Computed values

aqueous-phase oxidation of Ge(OH)3-SiH3 (a model cluster for SiGe) with H2O2 at the Ge-Si bond, with 3 extra water molecules treated explicitly, 1 mol L⁻¹ etchant, oxidation via a multistep mechanism by r2SCAN-D4/SMD//B3LYP-D4 (remark: this method missed its lab check; ωB97M-V's barriers for Ge and SiGe are far above those from measured etch rates) => ΔG‡ at 25 °C (maximum rise in G from the reactants or any prior minimum) 59.6 kJ mol⁻¹, base-10 logarithm of the per-bond Eyring rate in s⁻¹ at 25 °C and an etchant concentration of 1 mol L⁻¹ 2.4
HF-assisted hydrolysis of the Si–H bond of the silicon cluster model SiH(SiH3)2-H in aqueous solution, 3 additional explicit waters, etchant concentration 1 mol/L, direct mechanism with no adduct formation, alternative to the lowest-energy path located by ωB97M-V/C-PCM//B3LYP-D4 (remark: this method missed its lab check) => ΔG‡ at 25 °C (maximum rise in G from the reactants or any prior minimum) 141.1 kJ mol⁻¹